DFT results

Calculations on AlMo3N5 (Pmn21) with r2SCAN yield a formation energy per atom of -0.76 eV per atom.

Calculations on MnAlZrO5 (P21/c) with r2SCAN+U yield a formation energy per atom of -3.07 eV per atom.

Calculations on In2CrO3 (Pm) with r2SCAN+U yield a formation energy per atom of -1.75 eV per atom.

With r2SCAN+U, we obtain for ScV2O6 (Cm) a formation energy per atom of -2.81 eV per atom.

Calculations on Mg2FeV4O2(PO4)4(OH)2 (P-1) with r2SCAN+U yield a formation energy per atom of -2.48 eV per atom.

Calculations on Cs4(CN)Cl3 (Aem2) with r2SCAN yield a formation energy per atom of -1.62 eV per atom.

With r2SCAN, we obtain for KOsBeH7 (P4122) a formation energy per atom of -0.25 eV per atom.

With r2SCAN, we obtain for Li2MgCdHfO5 (C2) a formation energy per atom of -2.59 eV per atom.

Calculations on HgZn2O3 (P-62m) with r2SCAN+rVV10 yield a formation energy per atom of -1.00 eV per atom.

With r2SCAN, we obtain for La2Ni (Pnma) (no spin) a formation energy per atom of -0.21 eV per atom.

Calculations on Sc3ZrRu2CuCd (C2/m) with r2SCAN+rVV10 yield a formation energy per atom of -0.45 eV per atom.

With r2SCAN, we obtain for Zr3MoN6 (R3) a formation energy per atom of -1.28 eV per atom.

With r2SCAN, we obtain for Ba2V4As3Te (P4/mmm) a formation energy per atom of -0.85 eV per atom.

Calculations on TiTa2AgZnSn2Ge (Cm) with r2SCAN yield a formation energy per atom of -0.16 eV per atom.

With r2SCAN, we obtain for scheelite-type LuVO4 a formation energy per atom of -3.23 eV per atom.

With r2SCAN+rVV10, we obtain for WNi3P4 (C2/m) a formation energy per atom of -0.48 eV per atom.